Calculations on Ge2AlGa3O8 (space group P1) with DFT (PBEsol) yield a bulk modulus B of 47 GPa.